According to r2SCAN+rVV10, 82.4ZrO₂–17.6Ta₂O₅ glass (mol%) (remark: a learned potential made the glass) has a density of 6.249 g cm⁻³, a Young's modulus E of 105.779 GPa, a mean cation coordination number of 6.315, a mean bond length of 2.086 angstrom and a per-atom formation energy of -3.439 eV per atom. According to r2SCAN+rVV10, As₁₄Se₈₆ glass (remark: a learned potential made the glass) has a density of 4.186 g cm⁻³, a Young's modulus E of 11.118 GPa, a mean coordination number ⟨r⟩ of 2.143, a mean bond length of 2.383 angstrom and a per-atom formation energy of 0.051 eV per atom. According to r2SCAN+rVV10, 66.1Ta₂O₅–12.5Bi₂O₃–21.4TiO₂ glass (mol%) (remark: a learned potential made the glass) has a density of 7.468 g cm⁻³, a Young's modulus E of 94.347 GPa, a mean cation coordination number of 5.750, a mean bond length of 2.018 angstrom and a per-atom formation energy of -2.896 eV per atom. At the a learned potential level, Ge₂₀Si₁₉S₄₀.₉Te₂₀.₁ glass shows a density of 3.082 g cm⁻³, an atom density of 31.649 atoms/nm³ and an average coordination of 2.814. At the r2SCAN+rVV10 level, Sb₄₈Ge₁₃Ga₈Te₃₁ glass (remark: a learned potential made the glass) shows a density of 5.823 g cm⁻³, a Young's modulus E of 29.872 GPa, a mean coordination number ⟨r⟩ of 3.073, a mean bond length of 2.789 angstrom and a per-atom formation energy of 0.028 eV per atom. At the r2SCAN+rVV10 level, 90.7TiO₂–9.3Nb₂O₅ glass (mol%) (remark: a learned potential made the glass) shows a density of 4.114 g cm⁻³, a Young's modulus E of 121.229 GPa, a mean cation coordination number of 5.699, a mean bond length of 1.947 angstrom and a per-atom formation energy of -3.205 eV per atom. According to r2SCAN+rVV10, 19.8Ta₂O₅–33.5TiO₂–46.7TeO₂ glass (mol%) (remark: a learned potential made the glass) has a density of 5.840 g cm⁻³, a Young's modulus E of 71.192 GPa, a mean cation coordination number of 4.979, a mean bond length of 1.946 angstrom and a per-atom formation energy of -2.379 eV per atom. At the r2SCAN+rVV10 level, amorphous Al67Sc33 oxide (remark: a learned potential made the glass) shows a density of 3.388 g cm⁻³, a Young's modulus E of 148.518 GPa, a mean cation coordination number of 4.992, a mean bond length of 1.923 angstrom and a per-atom formation energy of -3.415 eV per atom.